First-principles data

We ran DFT-r2SCAN on a neutral antimony vacancy in hafnium nickel antimonide (Hf6NiSb2) (P-62m) (Sb-rich) and found that its unrelaxed formation energy is 4.52 eV and its change of net moment is 0.0 μB.